Computed values

amorphous gallium zinc oxide with an atomic Ga:Zn ratio of 2:1, H atom (neighbours Ga at 1.57 Å (which has 3 O); nearest O at 2.73 and 2.74 Å) at interstitial H (charge -1; as H on metal; nearest metals Ga at 1.6 Å, Ga at 2.7 Å, Zn at 2.8 Å, Zn at 3.0 Å and Ga at 3.0 Å) / LAK on r2SCAN geometries (remark: such values missed their lab check, which had only other elements; a learned potential made the glass; usually not the lowest form at this charge; includes a lasting rearrangement of the glass) / ²H NMR quadrupolar coupling parameter C_Q 0.073 MHz / EFG tensor asymmetry 0.08
otherwise H-covered Ge(001)-2×1, band of the antisymmetric Ge-H stretch of GeH3 bonded to Ge (4 modes per cell) at the reacting site after the step Ge2H6(g) → GeH3* + GeH3* (at the two atoms of one dimer (bare Ge and bare Ge)), 2.6 nm² cell / rev-vdW-DF2 (remark: not checked against measurements; the product may have lower forms) / infrared intensity per cell for polarization perpendicular to the surface 16 km/mol
wurtzite AlN (P63mc), S on N's site next to a vacancy of N, charge +1, spin 1/2, about C1 symmetry, nucleus: Al with 2 N at 1.87 to 1.88 Å and 1 S at 2.27 Å, with the most spin / r2SCAN on HSE06 geometries (remark: the isotropic part lacks core polarization) / ²⁷Al Fermi contact coupling A$_{iso}$ 290 MHz / axial part b of the aluminum-27 hyperfine interaction (A∥ = A$_{iso}$ + 2b) 23.4 MHz
Mg,Ta co-doped antipolar orthorhombic Pbca HfO$_{2}$ with 6.25% Mg and 12.5% Ta on the cation sites, stress-free, one quasi-random Hf26Ta4Mg2O64 cell / r2SCAN+rVV10 / effective coordination of O atoms 3.4 / average bond length of O 2.116 Å
hexagonal La2O3 (P-3m1), Co on La's site, net spin 5 μB at charge +1 and 4 μB at charge 0 / r²SCAN (remark: from an extrapolated curve; such barriers missed their lab check, and real ones can be far lower) / classical electron trapping barrier from configuration-coordinate potential energy curves, defect charge +1 before capture 1.67 eV
a shorted capacitor of monoclinic (P21/c) ZrO2 (001) between Ni(001) electrodes, 8 cation planes thick, clamped to the polar phase's lattice, twofold axis a along the polar phase's long axis, fcc Ni strained to fit the film, abrupt single-domain model / r2SCAN+rVV10 (remark: the same calculation in HSE06 missed its lab check) / electron injection barrier (average of top and bottom contacts) 1.10 eV / mean VBO of the two electrode interfaces (E$_{F}$ − E$_{V}$) 3.10 eV
gas-phase silylation reaction NbI$_{5}$ + SiHCl$_{3}$ → Nb(SiCl$_{3}$)I$_{4}$ + HI / PBE0-D3(BJ)//ωB97X-D3(BJ) (remark: not checked against measurements) / enthalpy of the singlet transition state relative to the separated reactants at 298 K 82.0 kJ/mol
P-for-Al substitution at the CSL interface of RuAl(110) and WC-type TaN(0001) (Ta-terminated), one solute atom per 1.51 nm², matched at 6:10 surface cells, rotated by 24.7°, TaN strained by 1.6% and -0.5% / r²SCAN (remark: not checked against measurements; an idealized interface, with no sites tried inside the TaN; the host has moments that may be an artifact; may not be fully relaxed; the conductor would break within itself first) / FS segregation energy on the TaN side of the fracture with respect to substitutional solute in bulk RuAl (negative favors segregation) 0.70 eV